First-principles data

formula	system	theory	quadrupole coupling eQVzz/h of ⁶⁹Ga [MHz]	net spin on the atom (in its Voronoi cell) [electrons]
alpha-GaN	Si at the Ga position adjacent to the Ga vacancy (SiGa–VGa), charge -1, spin 1/2, about C1 symmetry, nucleus: Ga with 4 N at 1.92 to 1.95 Å, 1.93 Å from the atom with the most spin	DD-PBE0 on HSE06 geometries	-12.3	-0.002